{"formula": "ZnTe", "sg": "F-43m", "case": "-1.5% biaxial strain in the (001) plane", "experimental value": "unstrained ZnTe (zincblende, F-43m): band gap = 2.28 eV (300 K)", "xc": "DFT (LDA)", "calculated band-gap energy [eV]": 1.35}
{"formula": "defect zinc-blende Si3P4", "xc": "DFT (LDA)", "remark": "doubtful: the gap is so narrow that the bands may be crossed or inverted", "calculated band-gap energy [eV]": 0.10}
{"formula": "PdNO2Cl6", "sg": "Cmmm", "case": "under 1.5 GPa pressure", "xc": "HSE06+D3(BJ)", "calculated band-gap energy [eV]": 0.00}
{"formula": "LuBiV2O8", "sg": "I-4", "xc": "DFT-HSE06", "calculated band-gap energy [eV]": 3.76}